{"formula": "Ge2 S5 Sb2", "sg": "P-3m1", "case": "p-type transport", "xc": "HSE06 + SOC", "highest power factor over relaxation time (300 K) [×10¹⁰ W/(m K² s)]": 6.6, "highest power factor over relaxation time (600 K) [×10¹⁰ W/(m K² s)]": 4.1, "highest power factor over relaxation time (900 K) [×10¹⁰ W/(m K² s)]": 6.4}
{"formula": "S3 Sc1 Y1", "sg": "Pnma", "xc": "DFT-r2SCAN", "electronic permittivity": 7.19, "ionic permittivity": 13.1, "refractive index": 2.68, "birefringence": 0.082, "reflectance below the gap": 0.209, "electronic polarisability [Å³ per formula unit]": 17.1}
{"formula": "Al1 Ga1 Se4 Zn1", "sg": "I-4", "xc": "DFT-r2SCAN", "highest phonon frequency [cm-1]": 382, "highest longitudinal phonon frequency at gamma [cm-1]": 382, "mean phonon frequency [cm-1]": 178, "Debye temperature of the mean phonon frequency [K]": 341, "widest phonon gap [cm-1]": 54, "zero point energy [meV/atom]": 33.1}
{"formula": "dicalcium plumbide (Ca₂Pb)", "sg": "Pnma", "xc": "DFT-r2SCAN", "highest phonon frequency [cm-1]": 213, "mean phonon frequency [cm-1]": 118, "Debye temperature of the mean phonon frequency [K]": 226, "widest phonon gap [cm-1]": 7, "zero point energy [meV/atom]": 21.9, "isochoric specific heat at 298 K [J/(g K)]": 0.252}
{"formula": "4H-SnS2", "sg": "P63mc", "xc": "r2SCAN+rVV10 and r2SCAN", "mean longitudinal polar phonon [meV]": 37}
{"formula": "Bi12 O20 Y1", "sg": "I23", "xc": "DFT-r2SCAN", "states at Fermi level with spin-orbit coupling [per eV per atom]": 0.38}
{"formula": "Al2 Mo1 O9 Sr3", "sg": "P-3m1", "case": "n-type carriers", "xc": "HSE06 + SOC", "Seebeck coefficient at 600 K (doping 1e+18 per cm³) [μV/K]": -781, "Seebeck coefficient at 600 K (doping 1e+19 per cm³) [μV/K]": -583, "Seebeck coefficient at 600 K (doping 1e+20 per cm³) [μV/K]": -386, "Seebeck coefficient at 600 K (doping 1e+21 per cm³) [μV/K]": -197}
{"formula": "BaSr2(AsO4)2", "sg": "R-3m", "xc": "DFT-r2SCAN", "volume [Å³ per atom]": 14.4}